Calculated properties

HSE06 (relaxed in HSE06) gives H interstitial in amorphous In-Ge-O (In:Ge = 5:1) (site-averaged) (remark: a learned potential made the glass; not checked against measurements) a minimum activation energy for a single proton jump to another O, charge state +1 of 0.68 eV. HSE06 predicts that H interstitial in amorphous In-Ga-O (In:Ga = 1:5) (averaged over 9 sites with the hydroxyl O coordinated by 1 In and 1 Ga) (remark: a learned potential made the glass; not checked against measurements) has a minimum activation energy for a single proton jump to another O, charge state +1 of 0.74 eV. HSE06 predicts that O interstitial in amorphous In-Ga-O (In:Ga = 1:1) (mean over 5 sites with 2 In + 2 Ga around the defect's anion) (remark: a learned potential made the glass; not checked against measurements; it may sooner change its charge at some sites; a lower hop is often missed) has a lowest single-hop barrier (charge -2, the spare oxide ion moves on) of 1.01 eV. r²SCAN predicts that F on O's site in amorphous In-Ga-Zn oxide (In:Ga:Zn = 4:2:3) (mean over sites) (remark: a learned potential made the glass; not checked against measurements; a lower hop is often missed; one hop doesn't show how mobile it is) has a minimum migration barrier for a single F hop in the +1 charge state of 1.62 eV. HSE06 (relaxed in HSE06) gives an O vacancy in amorphous In2O3 (in cells of 150 atoms) (site-averaged) (remark: a learned potential made the glass; not checked against measurements) a lowest single-hop vacancy migration barrier, charge +2 of 0.58 eV.